With MS2, we obtain for a sheet of Cd2I3Cl (R-3m) (3 layers) an electron affinity χ of 4.16 eV.